DFT results

orthorhombic Ni₂Ge was studied in r2SCAN, where its Drude plasma frequency equals 4.2 eV, its square root of the mean-square Fermi velocity equals 0.37 ×10⁶ m/s, its logarithmic moment ω_ln of the Eliashberg function equals 14 meV, its coupling-weighted RMS phonon energy equals 18 meV, its electron-phonon coupling constant λ times mean square phonon energy equals 100 meV² and its phonon energy at 50% of the integrated e-ph coupling strength λ equals 15 meV.
Within HSE06 + spin-orbit coupling, free carriers (electrons) in Sr₂SnS₃ [Immm, orthorhombic] is found to have a S (600 K, doping 1e+18 cm⁻³) of -620 μV/K, a S (600 K, doping 1e+19 cm⁻³) of -422 μV/K, a S (600 K, doping 1e+20 cm⁻³) of -232 μV/K and a S (600 K, doping 1e+21 cm⁻³) of -71 μV/K.
Free carriers (electrons) in cubic ZnIn₂S₄ [Fd3̄m, cubic] was studied in r²SCAN + spin-orbit coupling, where its S (900 K, doping 1e+18 cm⁻³) equals -507 μV/K, its S (900 K, doping 1e+19 cm⁻³) equals -324 μV/K and its S (900 K, doping 1e+20 cm⁻³) equals -197 μV/K.
PrB₂O₄Cl [P1̄, triclinic] (absolute temperature 300 K) was studied in r2SCAN, where its frequency at 50% cumulative lattice thermal conductivity equals 105 1/cm and its frequency at 90% cumulative lattice thermal conductivity equals 788 1/cm.
YCu [Pm-3m] was studied in r2SCAN, where its Drude plasma frequency equals 5.4 eV, its square root of the mean-square Fermi velocity equals 0.65 ×10⁶ m/s, its density of states at the Fermi level for both spins equals 0.53 per eV per atom, its electron–phonon coupling constant λ equals 0.42, its electron–phonon transport coupling constant λ_tr equals 0.49 and its λ_tr-weighted median phonon energy equals 8.9 meV.
YAlIrO₆ [P3̄1c, trigonal] was studied in HSE06, where its electronic part of the relative permittivity (ε_el) equals 5.65, its n equals 2.38, its birefringence equals 0.229, its R (below E_g) equals 0.166 and its electronic dipole polarizability equals 15.3 Å³ per formula unit.
Within r²SCAN + spin-orbit coupling, hole transport in CaMg₂ZnF₈ [Cmmm, orthorhombic] is found to have a S (900 K, doping 1e+18 cm⁻³) of 890 μV/K, a S (900 K, doping 1e+19 cm⁻³) of 692 μV/K, a S (900 K, doping 1e+20 cm⁻³) of 494 μV/K and a S (900 K, doping 1e+21 cm⁻³) of 295 μV/K.
Bi2AlCrO6 [R3] was studied in r²SCAN+U, where its P_sp equals 85.6 μC/cm², its ferroelectric switching barrier (upper bound) equals 32.4 meV atom⁻¹, its polar well depth ΔE per atom (upper bound) equals 16.5 meV atom⁻¹, its upper bound on the ideal switching field equals 16.3 MV/cm and its energy difference ΔE (non-polar reference minus polar structure) equals 16.5 meV atom⁻¹.